Compound  Symmetry  System  Theory  Remark  Surface energy [J/m2]
(100)-oriented NaHgPS4 surface  No. 82  15.9 Å thick film  DFT-PBEsol  doubtful: the cells may differ in a second way, such as a distortion that only some of them made, so their differences needn't come from the stated change  0.07
(010)-oriented ordered Cd0.25Zn0.75Te surface  No. 8  10.9 Å thick film  bond-order (force field)  -  0.68
(001)-oriented LaAu4 surface  No. 139  4.8 Å thick film  PET-OMat-S (machine-learned potential)  -  0.74
Sc3CoAg2  Cmmm  (010) surface, 20.5 Å film  SevenNet-l3i5 (machine-learned potential)  -  1.01
(110)-oriented Ti3Pt5 surface  No. 123  4.7 Å thick film  DFT-r2SCAN  -  1.62
(100)-oriented Ba2Ca2SbBiS surface  No. 107  5.2 Å thick film  r2SCAN+SOC  -  0.48
HfCrRuAl  F-43m  (110) surface, 15.4 Å film  DFT-PBEsol  -  2.47
(10-10)-oriented ScAuIn surface  No. 194  8.3 Å thick film  SOGGA  doubtful: it includes the strain energy of another functional's geometry  1.47
(11-20)-oriented YCo2Zn surface  No. 160  8.0 Å thick film  DFT-r2SCAN  doubtful: it includes the strain energy of another functional's geometry  1.76
Mg4RhNi  I422  (100) surface, 6.2 Å film  TM  doubtful: it includes the strain energy of another functional's geometry  1.64
TaW2Mo8  C2/m  (110) surface, 8.3 Å film  r2SCAN+SOC  doubtful: it includes the strain energy of another functional's geometry  3.44
(001)-oriented RuBiO4 surface  No. 14  3.7 Å thick film  DFT-HSE06  doubtful: it includes the strain energy of another functional's geometry  0.40
(110)-oriented MgNi2Al surface  No. 123  8.1 Å thick film  WC  doubtful: it includes the strain energy of another functional's geometry  1.56
(11-20)-oriented SrRhO6I surface  No. 149  10.4 Å thick film  DFT-PBEsol  -  1.00
(010)-oriented CeCoC2 surface  No. 9  5.2 Å thick film  r2SCAN+rVV10  doubtful: it includes the strain energy of another functional's geometry  1.71
ZrNb2CN2  P-3m1  (10-10) surface, 10.9 Å film  TM  doubtful: it includes the strain energy of another functional's geometry  2.66
(10-10)-oriented Mg5Y surface  No. 155  4.8 Å thick film  DFT-PBEsol  -  0.80
(11-20)-oriented Hf4GeC2P surface  No. 187  8.3 Å thick film  HSEsol  doubtful: it includes the strain energy of another functional's geometry  2.52
Ba2Zr3O8  C2/m  (110) surface, 11.5 Å film  r2SCAN+rVV10  -  1.03
(11-20)-oriented Ru3Pt2Ni surface  No. 156  5.4 Å thick film  DFT-PBEsol  -  2.94
(10-11)-oriented MgZn2N2 surface  No. 164  12.8 Å thick film  DFT-HSE06  -  1.05
(001)-oriented MgTi4N5 surface  No. 71  22.4 Å thick film  DFT-r2SCAN  -  3.14
(100)-oriented Ru5Rh surface  No. 12  4.7 Å thick film  MACE-MPA-0 (machine-learned potential)  -  2.78
(100)-oriented FeCo3Ni2 surface  No. 12  10.4 Å thick film  DFT-PBEsol  -  2.77